DFT results

| Formula | Space group | Theory | Result |
|---|---|---|---|
| YMgPd₄In₂ | R-3m, no. 166 | r²SCAN | 4d orbital population per Y atom (occupied states) 2.0; barycentre of the filled part of the Y 4d band referenced to the Fermi energy -2.98 eV; 4d orbital population per Pd atom (occupied states) 9.4; barycentre of the filled part of the Pd 4d band referenced to the Fermi energy -3.22 eV; 5s orbital population per In atom (occupied states) 1.2; barycentre of the filled part of the In 5s band referenced to the Fermi energy -6.22 eV |
| CdPdF4 | I4/mcm | r²SCAN | 4d orbital population per Cd atom (occupied states) 10; band center ε_4d − E_VBM of occupied Cd states -7.30 eV; 4d orbital population per Pd atom (occupied states) 8.4; band center ε_4d − E_VBM of occupied Pd states -1.38 eV; 2p orbital population per F atom (occupied states) 5.7; band center ε_2p − E_VBM of occupied F states -4.68 eV |